Task: estimate the r²SCAN on HSE06 geometries result for a pair made of O-site Cl and an interstitial H atom in monoclinic ZrO2 (charge +1, spin 1/2, on the O site with 3 Zr at a mean 2.09 Å, about C1 symmetry, nucleus: Zr with 7 O at 2.05 to 2.29 Å, 3.17 Å from the atom with the most spin) (remark: hardly checked against measurements for such a metal; this charge is never the stable one; much of the isotropic part may be the PAW potential's error; the isotropic part is numerically unsure by about 3 MHz; the orbital term is left out, and may be large; the isotropic part lacks core polarization; in a test radical the isotropic part was over 25% off the all-electron value).
Answer: isotropic hyperfine parameter a for zirconium-91 24.4 MHz

Q: What does ωB97M-V/C-PCM//B3LYP-D4 give for the aqueous cleavage of the Ge-Si bond of GeH2-Si on an edge of a ten-atom cage cut from silicon and capped with H, as on a (100) face, with Si elsewhere (a cluster model of SiGe) by water (direct reaction in pure water with 3 more waters included explicitly, no intermediate adduct) (remark: this method missed its lab check; rough, as its top isn't a saddle; ωB97M-V's barriers for Ge and SiGe are far above those from measured etch rates)?
A: The ΔG‡(25 °C, largest rise from reactants or any earlier minimum) is 189.8 kJ mol⁻¹ and the base-10 logarithm of the per-bond Eyring rate (s⁻¹) in neat water at 25 °C is -20.5.

Q: What does PBEsol on r²SCAN+rVV10 geometries give for a slab model of the monoclinic HfO2 (-111) surface (P21/c, free-standing, 6 cation layers) (2 H2O on each face, 2 Al_Hf + 1 V_O per 44 Å² cell, dopants in the subsurface cation layer) (remark: not checked against measurements)?
A: The ΔE_sol vs. corundum and monoclinic HfO2 is 1.068 eV per Al.

Task: estimate the DFT (PBEsol) result for Co_1 on clean GaN(10-10) (non-reacted adsorption configuration) (remark: the same calculation in r2SCAN+rVV10 missed its lab check; the intact adatom is only metastable).
Answer: adatom adsorption energy vs. free atom, sign chosen so that positive means bound 3.18 eV

Task: estimate the r2SCAN meta-GGA result for an O atom (bonded to 4 In; 3.37 Å from the defect) at an O vacancy holding one H (charge +1; as H on metal; the missing O was bonded to 3 In and 1 Ga; nearest metals In at 2.2 Å, In at 2.2 Å, In at 2.2 Å, Ga at 2.3 Å and Ga at 4.0 Å) in amorphous In-Ga-O with In:Ga = 2:1 (remark: such values missed their lab check; a learned potential made the glass).
Answer: C_Q(¹⁷O) -1.70 MHz and electric field gradient asymmetry parameter 0.69

Q: What does r2SCAN meta-GGA give for a pair made of O-site N and Si-site Zr in α-quartz SiO2 (P3221, No. 154) (minimum-energy configuration at every charge state) (remark: depends on the cell's size; not checked against measurements)?
A: The Ω_rel for q = +2 with E_F at the valence-band maximum is 5.5 Å³ and the Ω_rel for q = +2 with E_F at the conduction-band minimum is 35.4 Å³.

Task: estimate the HSE06 hybrid DFT result for the As_Ga substitutional defect near the HfO2/GaAs(110) interface (depth 4.9 Å in GaAs from interface 2, the lower (110) GaAs face in contact with HfO2, bonded to 4 As) (remark: one site in one model; this method missed its lab check).
Answer: defect transition level (+2/+1) above E_V of GaAs 0.26 eV, distance below the GaAs CBM of the Fermi level at which charge states +2 and +1 have equal formation energy 0.98 eV, (+2/+1) charge transition level above the a-HfO2 VBM 3.43 eV, trap level (+2/+1) below E_C of a-HfO2 2.13 eV, defect transition level (+1/0) above E_V of GaAs 0.63 eV and distance below the GaAs CBM of the Fermi level at which charge states +1 and 0 have equal formation energy 0.62 eV

Q: What does HSE06 hybrid DFT give for a pair made of a native O interstitial and a native O interstitial in HfO2 (Pca21, No. 29) (charge -1, spin 1/2, about C1 symmetry, nucleus: O with 1 O at 2.01 Å and 3 Hf at 2.05 to 2.47 Å, part of the defect and with the most spin) (remark: this charge is never the stable one; the electron may be partly the host's own)?
A: The p-projected spin magnetization within the atom's PAW sphere is 0.475 electrons.

Q: What does DD-r²SCAN give for Ga-site Zr in CuAu-I ordered GaInAs2 (ordered alloy, lowest-energy configuration for each charge state) (remark: not checked against measurements)?
A: The Ω_rel for q = +1 with E_F at the valence-band maximum is 14.6 Å³, the Ω_rel for q = +1 with E_F at the conduction-band minimum is 30.5 Å³, the strain derivative of the defect formation energy, dE_f/dε, for biaxial tension in the (001) plane, q = +1, E_F at the VBM is -119 meV/% and the change in formation energy per unit tensile strain under uniaxial stress along [100] of the tetragonal cell, charge state +1, Fermi level at the valence band maximum is -58 meV/%.

Task: estimate the transition-state theory on r²SCAN+rVV10 result for a single In adatom on bare AlN(10-10) (remark: this method missed its lab check on barriers).
Answer: rate constant k_hop(25 °C) per path, easiest direction 1.8e+10 s⁻¹ and rate constant k_hop(100 °C) per path, easiest direction 4.5e+10 s⁻¹

Task: estimate the HSE06 hybrid DFT result for a pair made of C-site B and Si-site Mg in 4H-SiC (P63mc, No. 186) (Si_h–C_k site pair, total magnetization 1 μ_B (q = 0) and 0 μ_B (q = -1)) (remark: one charge is never the lowest (negative U); such energies were too low in their lab check).
Answer: vertical emission energy for radiative electron capture at charge state 0 2.13 eV, vertical absorption energy for exciting an electron from the defect at charge -1 to the conduction band 2.77 eV, vertical emission energy for radiative hole capture at charge state -1 0.37 eV and optical ionization energy (vertical) for hole detrapping from charge 0 1.01 eV

Task: estimate the RPBE on r²SCAN geometries result for Ni-site Zr in Ni3Si (Pm-3m, No. 221) (remark: not checked against measurements).
Answer: solution energy of Zr relative to bulk Zr and bulk Ni 0.77 eV

Task: estimate the r²SCAN + transition-state theory with a kT/h prefactor result for a silicon dangling bond back-bonded to three silicon atoms near the interface of HfSiO4 with Si(001) (0.6 Å into the Si from interface 1, the upper (001) face of Si against HfSiO4, total charge 0, reaction: Si• + H2S → Si-SH + H) (remark: one path at one site in one model; a route with other bond changes is lower; the released atom ends up bonded, not free; an end point may not be fully relaxed; more than one step, with one saddle converged; not checked against measurements).
Answer: log10 of the ZPE-corrected reverse rate constant in s⁻¹ at 125 °C 9.5 and log10 of the ZPE-corrected reverse rate constant in s⁻¹ at 400 °C 11.1

Q: What does HSE06 on r²SCAN geometries give for Ti on Ge's site at the 90° Shockley partial in Ge (Fd-3m) (Burgers vector 1/6⟨112⟩, line along ⟨110⟩, glide plane (111), core structure: glide set, with the single-period reconstruction, one defect per 16.1 Å of line) (remark: not checked against measurements; an electronic state is unsure)?
A: The equilibrium charge state q at the dislocation core for E_F = E_VBM + E_g/2 is 0.00 e, the most stable charge state in the bulk with the Fermi level at mid-gap is -1 e, the Fermi level above the bulk VBM at which the defect at the core changes between charge states 0 and -1 is 0.39 eV, the Fermi level above the bulk VBM at which the defect at the core changes between charge states -1 and -2 is 0.49 eV and the ε(0/-1) − E_VBM in the bulk is 0.38 eV.

Task: estimate the DFT (PBEsol) result for a single silicon atom on the (100) face of niobium (remark: the same calculation in r2SCAN+rVV10 missed its lab check on barriers).
Answer: E_d (hopping, easiest direction) 1.845 eV and exchange diffusion barrier with a surface atom 1.864 eV

Task: estimate the rev-vdW-DF2 result for the elementary step cyclo[CCCH2CH2CCH(O)CH2CH2]* + O* -> cyclo[CCCH2CH2CH(O)CCH2CH]* + OH* on the Ir(100) surface (remark: not checked against measurements).
Answer: reaction energy relative to isolated adsorbed species, without coadsorbate interactions -0.29 eV

Task: estimate the r²SCAN + one-dimensional multiphonon theory with HSE06 coupling result for a pair made of O-site N and a vacancy on the O sublattice in β-Ga2O3 (on O bonded to 4 Ga at 2.01 Å on average and O bonded to 4 Ga at 2.01 Å on average, magnetization 1 μB per cell at charge +2 and 0 μB per cell at charge +1, not the lowest-energy form at charge +2) (remark: the host also self-traps holes; the repulsion is overstated; such values missed their lab check badly, and real capture can be far faster).
Answer: direct multiphonon-emission cross section for valence-band hole capture at 300 K, q = +1 9.3e-23 cm²

Q: What does r2SCAN meta-GGA give for interstitial H in amorphous In-Hf-O with an In/Hf atomic ratio of 5/1 (q = -1, hydroxyl site: O coordinated by In (2.15 Å), In (2.27 Å), In (2.37 Å), next O 2.56 Å away from H) (remark: a learned potential made the glass; this method's wavenumbers just missed their lab check)?
A: The harmonic ν(O-H) is 3600 1/cm, the O–H bond distance is 0.972 Å and the net atomic charge of H from Bader analysis is 0.55 e.

Task: estimate the RPBE result for a lone Bi adatom at a square-microfaceted A step on Ru(0001).
Answer: energy at the lower step edge relative to the terrace -0.847 eV

Task: estimate the r²SCAN-D4//ωB97X-D3(BJ) (ωB97X-V for some structures) result for the product complex of the gas-phase ligand exchange Ni(tmeda)Cl2 + Al(CH3)3 → Ni(tmeda)(CH3)Cl + Al(CH3)2Cl (triplet; tmeda: tetramethylethylenediamine) (remark: not checked against measurements).
Answer: enthalpy at 298 K with respect to the infinitely separated reactants -106.9 kJ mol⁻¹

Task: estimate the DFT-LDA result for a bilayer of ZrSSe (Se-Zr-S from the bottom) on PtSe2 in AbC BaC stacking (stacking sequence read from the bottom up, capital letters denote anions, lattice-matched by strain) (remark: not checked against measurements).
Answer: E_v vs. top-surface vacuum level -5.647 eV and E_CBM − E_vac (top side) -5.407 eV

Q: What does ωB97M-V/SMD//B3LYP-D4 give for TS3 (Si–N bond cleavage, Si nitride model cluster SiF3-N(SiH3)2, aqueous HF2⁻ etchant) (2 further explicit waters, etchant at 1 mol/L, associative path; at this point: 2 H transfers)?
A: The Wiberg bond order (WBO) of the silicon–nitrogen bond to the leaving group is 0.56, the IAO partial charge of the central Si is 1.95 e and the partial charge on the leaving nitrogen from intrinsic atomic orbital analysis is -1.33 e.

Q: What does r²SCAN+rVV10 give for the band of the C-O stretch of CO bonded to Mo (the lower in wavenumber of 2 such; 4 modes per cell) at the reacting site after the step Mo(CO)6 → Mo(CO)5* + CO* on bare Cu(111) (0.9 nm² cell) (remark: the product may have lower forms)?
A: The average bond length for the stretching mode is 1.152 Å and the Cartesian interatomic force constant along the bond is 97.3 eV/Å².

Task: estimate the r2SCAN meta-GGA result for a Ga atom (bonded to 4 O; 3.64 Å from the defect) at an O vacancy with two H 3.5 and 4.1 Å away (charge 0; as two H on metals; the missing O was bonded to 1 In and 2 Ga; the metals nearest to the vacant site are Ga at 2.0 Å, In at 2.0 Å, Ga at 2.3 Å, In at 3.0 Å and In at 3.5 Å) in amorphous In-Ga-O with In:Ga = 1:2 (remark: not checked against measurements; a learned potential made the glass; with the core hole its sign may differ).
Answer: initial-state Ga 1s core-level binding energy shift relative to the Ga average in the defect-free film 0.07 eV and defect-induced initial-state shift in the Ga 1s binding energy of the same atom 0.28 eV

Q: What does PBEsol ΔSCF on r²SCAN+rVV10 geometries give for a C atom (bonded to 3 H and Al; one of 2 alike) of intact adsorbed AlMe2(OiPr) on F-terminated Si(100)-(2×1) (one F per dimer atom) (adsorbed at a surface density of 0.85 × 10¹⁴ per cm²) (remark: not checked against measurements; at best metastable, as a reacted form is lower)?
A: The C 1s core-electron binding energy shift (ΔCEBE) relative to C attached to 3 H and Al in an isolated (CH3)2AlOCH(CH3)2 molecule is 0.02 eV.

Q: What does DFT (PBEsol) give for the band of the antisymmetric Si-N stretch of N bonded to Hf and two Si (one mode per cell) at the reacting site after the step N-HfCl(NH2)2* + NH3 → N-Hf(NH2)3* + HCl (earlier: HfCl4 binds at N-H and loses Cl as HCl, then NH3 replaces the grafted group's Cl with NH2, releasing HCl (twice)) on (0001)-oriented β-Si3N4 with 6.0 NH2 and 6.0 NH surface species per nm² (simulation cell of 1.5 nm²) (remark: the product may have lower forms)?
A: The average bond length for the stretching mode is 1.704 Å.

Q: What does binary-encounter-Bethe (BEB) theory on G0W0 levels//ωB97X-D3(BJ) give for gaseous ZnBrI (name: bromoiodozinc) (remark: not checked against measurements)?
A: The electron energy at the peak of the ionisation cross section is 62 eV.

Q: What does RPBE//rev-vdW-DF2 give for the dissociation of adsorbed CH3CHCH2 into adsorbed CH2CHCH2 and H on Rh(100)?
A: The E_a from the adsorbed reactant is 0.31 eV and the E_TS relative to the gas-phase reactant is -0.10 eV.

Task: estimate the PBEsol ΔSCF on r²SCAN+rVV10 geometries result for a C atom (in C5MoO5; bonded to O and Mo; one of 3 alike) of the adsorbed product of the step Mo(CO)6 → Mo(CO)5* + CO* on clean Co(0001) surface (adsorbed at a surface density of 1.19 × 10¹⁴ per cm²) (remark: its lab check passed, but had no case like this; the product may have lower forms).
Answer: C 1s binding energy (referenced to the Fermi level, calibrated to one measured line) 285.83 eV

Q: What does LAK on r²SCAN geometries give for an O atom (bonded to 3 Zn; 2.98 Å from the defect) at an O vacancy holding one H (charge -1; as H on metal; the missing O was bonded to 5 Zn; nearest metals Zn at 2.0 Å, Zn at 2.0 Å, Zn at 2.2 Å, Zn at 2.4 Å and Zn at 2.5 Å) in amorphous Ga-Zn oxide (Ga:Zn = 1:5) (remark: such values missed their lab check; a learned potential made the glass; it may ionize in a larger cell; metals trap two of the electrons, and in HSE06 such forms are almost never as stable as charge +1)?
A: The C_Q(¹⁷O) is 3.04 MHz.

Task: estimate the PBE0-D3(BJ)/SMD//B3LYP-D4 with 12 explicit outer waters result for the aqueous complexation reaction Cd(H3SiO4)(H2O)5⁺ + H3SiO4⁻ = Cd(H3SiO4)2(H2O)4⁰ + H2O (ligand, in any protonation state: silicate) (remark: the same calculation in ωB97M-V/SMD missed its lab check; the method's mean absolute error on like measurements is 3.3 log units).
Answer: lg K for complex formation at 25 °C 2.7

Task: estimate the r²SCAN+rVV10 result for polar orthorhombic (Pca21) Hf0.5Zr0.5O2 ((101) film at +1% biaxial strain, one quasi-random Hf16Zr16O64 cell, uniform polarization reversal with the polar and spacer layers swapping roles) (remark: not checked against measurements; another path to the same state is lower).
Answer: ferroelectric switching barrier 84.3 meV per formula unit